Simulation summary

Q: What does r²SCAN give for the (001) surface plane of monoclinic Pd<sub>3</sub>AsSe (C2/m, monoclinic) (6.4 Å slab)?
A: The surface formation energy is 0.32 J/m2.

Q: What does r2SCAN+D3(BJ) give for the (11-20) surface plane of rhombohedral Zn<sub>2</sub>HgS<sub>2</sub>Se (R3m, rhombohedral) (7.9 Å slab)?
A: The surface formation energy is 0.38 J/m2.

Task: estimate the MACE-MPA-0 (machine-learned potential) result for the (100) surface plane of tetragonal BiCaO<sub>2</sub>I (I4mm, tetragonal) (8.0 Å slab).
Answer: surface formation energy 0.44 J/m2

Q: What does GGA-PBEsol give for the (100) surface plane of tetragonal BaCa<sub>3</sub>Pd intermetallic (I4mm, tetragonal) (8.6 Å slab)?
A: The surface formation energy is 0.50 J/m2.

Task: estimate the LDA result for the (001) surface plane of tetragonal CdK<sub>2</sub>GeSe<sub>4</sub> (I-42m, tetragonal) (16.9 Å slab) (remark: doubtful: it includes the strain energy of another functional's geometry).
Answer: surface formation energy 0.80 J/m2

Task: estimate the PET-OMat-S (machine-learned potential) result for the (10-11) surface plane of rhombohedral Ta<sub>4</sub>Mo intermetallic (R-3m, rhombohedral) (11.5 Å slab).
Answer: surface formation energy 2.76 J/m2

Q: What does optB88-vdW give for the (001) surface plane of tetragonal SrPd<sub>4</sub>Bi<sub>2</sub> intermetallic (P4<sub>2</sub>/mnm, tetragonal) (10.9 Å slab) (remark: doubtful: it includes the strain energy of another functional's geometry)?
A: The surface formation energy is 0.97 J/m2.

Q: What does HSE06 give for the (100) surface plane of orthorhombic ScZr<sub>2</sub>In<sub>3</sub> intermetallic (Cmmm, orthorhombic) (8.8 Å slab) (remark: doubtful: it includes the strain energy of another functional's geometry)?
A: The surface formation energy is 1.26 J/m2.

Q: What does MACE-MPA-0 (machine-learned potential) give for the (100) surface plane of tetragonal cadmium(II) selenide (CdSe) (P4<sub>2</sub>/mnm, tetragonal) (11.1 Å slab)?
A: The surface formation energy is 0.16 J/m2.

Task: estimate the vdW-DF3-opt2 result for the (11-20) surface plane of hexagonal lithium barium phosphide LiBaP (P6<sub>3</sub>/mmc, hexagonal) (9.0 Å slab) (remark: doubtful: it includes the strain energy of another functional's geometry).
Answer: surface formation energy 0.84 J/m2

Q: What does PET-OMat-S (machine-learned potential) give for the (100) surface of Gd2CoAl4Ge2 (I4/mmm) (8.2 Å film)?
A: The surface formation energy is 1.23 J/m2.

Task: estimate the r2SCAN+D3(BJ) result for the (001) surface of Ga2GeO5 (Cmcm) (14.4 Å film) (remark: doubtful: it includes the strain energy of another functional's geometry).
Answer: surface formation energy 1.44 J/m2

Q: What does r2SCAN+SOC give for the (11-20) surface plane of hexagonal titanium tin nitride Ti<sub>2</sub>SnN (P6<sub>3</sub>/mmc, hexagonal) (4.7 Å slab) (remark: doubtful: it includes the strain energy of another functional's geometry)?
A: The surface formation energy is 1.63 J/m2.

Q: What does SOGGA give for the (010) surface plane of monoclinic V<sub>3</sub>Ti<sub>5</sub>C<sub>2</sub>N<sub>2</sub> (Cm, monoclinic) (10.2 Å slab) (remark: doubtful: it includes the strain energy of another functional's geometry)?
A: The surface formation energy is 2.79 J/m2.

Q: What does r2SCAN+SOC give for the (100) surface of RbLi2F3 (Immm) (9.6 Å film)?
A: The surface formation energy is 0.48 J/m2.

Q: What does SG4 give for the (110) surface plane of orthorhombic ZnSn<sub>4</sub> intermetallic (Ccce, orthorhombic) (11.3 Å slab) (remark: doubtful: it includes the strain energy of another functional's geometry)?
A: The surface formation energy is 0.55 J/m2.

Task: estimate the GGA-PBEsol result for the (010) surface plane of monoclinic AgCu<sub>9</sub> intermetallic (C2/m, monoclinic) (3.6 Å slab).
Answer: surface formation energy 1.71 J/m2

Task: estimate the r²SCAN result for the (10-10) surface of IrCo2NiGa4 (R-3m) (5.9 Å film).
Answer: surface formation energy 1.74 J/m2

Task: estimate the rev-vdW-DF2 result for the (100) surface plane of tetragonal Rh<sub>2</sub>YB<sub>2</sub>C (I4/mmm, tetragonal) (3.7 Å slab) (remark: doubtful: it includes the strain energy of another functional's geometry).
Answer: surface formation energy 2.12 J/m2

Q: What does LDA give for the (11-20) surface plane of rhombohedral zirconium carbide Zr<sub>3</sub>C<sub>2</sub> (R-3m, rhombohedral) (9.9 Å slab) (remark: doubtful: it includes the strain energy of another functional's geometry)?
A: The surface formation energy is 2.81 J/m2.

Task: estimate the PET-OMAD-S (machine-learned potential) result for the (11-20) surface plane of rhombohedral potassium titanium sulfide KTiS<sub>2</sub> (R3m, rhombohedral) (7.1 Å slab).
Answer: surface formation energy 0.38 J/m2

Task: estimate the GGA-PBEsol result for the (010) surface of CsClF2 (Pnnm) (7.6 Å film).
Answer: surface formation energy 0.08 J/m2

Q: What does SevenNet-0 (machine-learned potential) give for the (001) surface plane of orthorhombic antiperovskite Sr<sub>3</sub>SiO (7.0 Å slab)?
A: The surface formation energy is 0.27 J/m2.

Q: What does PET-OMat-S (machine-learned potential) give for the (101) surface plane of tetragonal zirconium gold germanide Zr<sub>4</sub>AuGe (P4/mcc, tetragonal) (8.4 Å slab)?
A: The surface formation energy is 1.48 J/m2.